Computed values

ordered AlSb₀.₁₂₅As₀.₈₇₅ [F4̄3m], substitutional Sc on the Al site, site 16e of an ordered alloy, 4 As neighbours, ⟨d⟩ = 2.48 Å
functional: hybrid DFT (HSE06)
distance from the Sc atom to its nearest neighbour, As (charge 0): 2.61 Å
displacement of the Sc atom from the lattice site (charge 0): 0.04 Å